Simulation summary

CdAl4Sb4S (R3m), In on Cd's site; r2SCAN+rVV10 with HSE06 band edges; no. of unpaired e⁻ (charge +1): 0.00; no. of unpaired e⁻ (charge 0): 1; no. of unpaired e⁻ (charge -1): 0.00